HSE06 gives Mg6Te5Se (C2/m, No. 12) a calculated smallest direct gap of 1.178 eV.
CAM-B3LYP predicts that NaMg2AlSeS3 (Cm, No. 8) ((010) biaxial strain, ε∥ = +2%, ε⊥ = 0) has a calculated smallest direct gap of 6.811 eV.
rMGGAC predicts that AlAsSiS (P3m1, No. 156) (biaxial ε∥ = -0.5%, (0001) plane) has a calculated smallest direct gap of 2.748 eV.
B1WC gives ordered Ag2Si0.5Ge0.5S3 (P1, No. 1) (uniaxially strained by +2% along [100]) a calculated smallest direct gap of 1.826 eV.
B1WC gives NaBrF (I4/mmm, No. 139) (with the lattice vectors of NaClF) a calculated smallest direct gap of 2.161 eV.
HISS predicts that hexagonal SrNiO3 (P63/mmc) (-3% uniaxial strain along [1-100]) has a calculated smallest direct gap of 3.747 eV.
HSE06+D3 predicts that C20H18 (C2, No. 5) (biaxial ε∥ = +1.2%, (001) plane) has a calculated smallest direct gap of 4.151 eV, an energy relative to the unstrained cell of -0.028 meV/atom and a mean in-plane stress, positive in tension of 0.143 GPa.
MN12-SX predicts that In3ScO6 (R-3, No. 148) has a calculated smallest direct gap of 2.970 eV.
r²SCAN predicts that cobalt phosphoselenide (P2_1/c, No. 14) (under 6 GPa) has a calculated smallest direct gap of 0.865 eV.
GLLB-SC predicts that MgAgAlSe3 (Cm, No. 8) ([010] axis strained by -3%, remaining dimensions unchanged) has a calculated smallest direct gap of 2.338 eV.
evGW0@r2SCAN gives tetragonal calcium titanium trioxide perovskite (uniaxially strained by -1.5% along [110]) a calculated smallest direct gap of 4.452 eV. When unstrained CaTiO3 (orthorhombic perovskite, Pnma) is measured, the smallest direct gap is 3.5 eV (Gamma-Gamma, approximate).
HSE06 gives RbLaS2 (P63/mmc) a calculated smallest direct gap of 3.813 eV.
HSE06+D3 predicts that gamma-indium(II) selenide (R3m, No. 160) (biaxial ε∥ = -2.4%, (10-10) plane) has a calculated smallest direct gap of 1.165 eV, an energy relative to the unstrained cell of 5.493 meV/atom and a mean in-plane stress, positive in tension of -1.263 GPa. Experiment gives unstrained InSe (rhombohedral, R3m) a smallest direct gap of 1.35 eV.
HSE03 gives BaBF5 (Pmn2_1, No. 31) (biaxial ε∥ = +1.5%, (001) plane) a calculated smallest direct gap of 9.438 eV.
r2SCAN+D3(BJ) predicts that HfTe2I2 (P-1, No. 2) has a calculated smallest direct gap of 1.140 eV.
HSE06 predicts that ordered ZnS0.25Se0.75 (Amm2, No. 38) (uniaxially strained by -1% along [010]) has a calculated smallest direct gap of 2.543 eV.
HSEsol predicts that SrGeV2O8 (P-3) has a calculated smallest direct gap of 4.795 eV.
sX-LDA predicts that ScHfNO2 (I2_12_12_1, No. 24) ((001) biaxial strain, ε∥ = +2%, ε⊥ = 0) has a calculated smallest direct gap of 3.468 eV.
BEEF-vdW predicts that MgCdGe2As4 (P1) has a calculated smallest direct gap of 0.280 eV.
r2SCAN0 predicts that GaIn5As3Sb3 (Pmm2, No. 25) (uniaxially strained by +2.4% along [100]) has a calculated smallest direct gap of 0.970 eV.
vdW-DF-C09 predicts that Rb2SrSn2S4 (C2/m, No. 12) has a calculated smallest direct gap of 0.982 eV.
r2SCAN+D3(BJ) predicts that ordered Cs2Rb2Zn0.5Hg0.5Bi2 (C2/m, No. 12) has a calculated smallest direct gap of 0.747 eV.
LDA gives PdTeO3 (P2_1/m, No. 11) ((001) biaxial strain, ε∥ = +2%, ε⊥ = 0) a calculated smallest direct gap of 0.832 eV.
TPSSh predicts that Cd5MgSe4Te2 (P3m1, No. 156) has a calculated smallest direct gap of 1.047 eV.